Computed values

At the optB86b-vdW level, a 2D form of In3Se2S (remark: doubtful) shows an ionization potential of 6.25 eV. At the DFT (PBE) level, CuCoAl2 [Fm-3m] shows a volume of 12.4 Å³ per atom. According to DFT (PBEsol), PdCo3Ge2Si2 [Pm] has a mean distance from the Co site to its 10 nearest neighbours of 2.533 Å. At the PBE+U level, a sheet of ZrMo2O8 (+0.8% uniaxial strain in its plane, at right angles to a shortest lattice vector) shows an electron affinity of 5.33 eV. According to DFT (PBE), HfNb2Mo3N6 [P-6m2] (P-6m2 order with 33% unlike pairs) has a density of states within about 0.4 eV of the Fermi level of 0.452 states/eV per atom. According to DFT (PBE), NaMnAs [P4/nmm] (on the lattice of NaMnP) has a mean distance to the nearest neighbour of 2.553 Å and a mean distance from the As site to its 4 nearest neighbours of 2.400 Å. At the DFT (PBE) level, a 2D form of dibismuth tritelluride shows a lattice constant a of 4.419 Å, a mean distance to the nearest neighbour of 3.119 Å, a height between the outermost atoms of 7.569 Å, a shortest distance from Bi to its first shell of neighbours of 3.078 Å and a longest distance from Bi to its first shell of neighbours of 3.280 Å. According to PET-OMat-S (machine-learned potential), TiFeCoPt [P4mm] (+3% uniaxial strain along [110]) has a volume of 13.8 Å³ per atom. At the LAK level, CsK [Pm-3m] shows a volume of 93.7 Å³ per atom. According to PET-OMAD-S (machine-learned potential), ordered In0.75Ga0.25Sb [P-43m] (remark: without LO-TO splitting) has a top optical phonon of 191 cm⁻¹. At the DFT (PBEsol) level, Ga2AlN3 [P63mc] shows a hole mass (harmonic mean over directions) of 0.583 m_e. At the CHGNet 0.3.0 (machine-learned potential) level, Ge3Si3N8 [Cc] (+3% biaxial strain in the (001) plane) shows an energy relative to the unstrained cell of 18.34 meV/atom and a mean in-plane stress, positive in tension of 8.326 GPa.